We ran HSE06+D3(BJ) on Zr3S3Se2Te (P3m1, No. 156) (-1.6% biaxial strain in the (0001) plane) and found that its atomic volume is 22.6 Å³ per atom.

We ran SevenNet-l3i5 (machine-learned potential) on Ca2SnGeTe4 (P2/m, No. 10) and found that its atomic volume is 32.0 Å³ per atom.